Simulation summary

Task: estimate the optB88-vdW//r2SCAN+rVV10 result for the reaction Ru(dmbd)(CO)3 → Ru(CO)3* + dmbd* (Ru(dmbd)(CO)3 = tricarbonyl(2,3-dimethylbutadiene)ruthenium) at a full inhibitor layer of pyridine (bound by pyridine → C5H4N* + ½ H2; 4.5 per nm²) on clean (100) surface of TiN (A = 1.78 nm² per cell) (remark: not checked against measurements; from a constrained structure, not a true saddle).
Answer: transition-state energy (relative to the separated reactants) 5.37 eV and shift of the transition-state energy by the inhibitor (inhibited less uninhibited surface, each at its best site) 6.29 eV